DFT results

| formula | symmetry | case | theory | Seebeck coefficient at 600 K and a carrier concentration of 1e+18 cm⁻³ [μV K⁻¹] | Seebeck coefficient at 600 K and a carrier concentration of 1e+19 cm⁻³ [μV K⁻¹] | Seebeck coefficient at 600 K and a carrier concentration of 1e+20 cm⁻³ [μV K⁻¹] | Seebeck coefficient at 600 K and a carrier concentration of 1e+21 cm⁻³ [μV K⁻¹] |
|---|---|---|---|---|---|---|---|
| Ca2GeS4 | Pnma | holes | HSE06+SOC | 725 | 527 | 330 | 141 |